Q: What does r²SCAN on HSE06 geometries give for the calcium-hydrogen pair (Ca_Al–H_i) in alpha-Al2O3 (charge +2, spin 1, about C1 symmetry, nucleus: O with 3 Al at 1.86 to 1.94 Å and 1 Ca at 2.15 Å, 2.15 Å from the atom with the most spin)?
A: The ¹⁷O quadrupolar coupling constant C_Q is -5.49 MHz and the Voronoi atomic spin population ρ is 0.376 electrons.

Q: What does r²SCAN on HSE06 geometries give for the nitrogen-yttrium pair (N_O–Y_Zr) in HfZrO4 (Pc, No. 7) (polar orthorhombic phase, Hf and Zr in alternate (001) planes, charge +1, spin 1/2, on the O site with 2 Hf and 1 Zr at a mean 2.11 Å, about C1 symmetry, nucleus: O with 2 Hf at 2.06 to 2.24 Å, 1 Zr at 2.15 Å and 1 Y at 2.34 Å, 2.77 Å from the atom with the most spin)?
A: The ¹⁷O quadrupolar coupling constant C_Q is 1.26 MHz and the Voronoi atomic spin population ρ is 0.010 electrons.

Task: estimate the DD-PBE0 on HSE06 geometries result for the barium-niobium pair (Ba_Hf–Nb_Hf) in monoclinic HfO2 (charge -2, spin 1/2, about C1 symmetry, nucleus: O with 1 Hf at 1.99 Å, 1 Nb at 1.99 Å and 1 Ba at 2.55 Å, 1.99 Å from the atom with the most spin) (remark: the sign means little, as η is near 1).
Answer: ¹⁷O quadrupolar coupling constant C_Q -2.12 MHz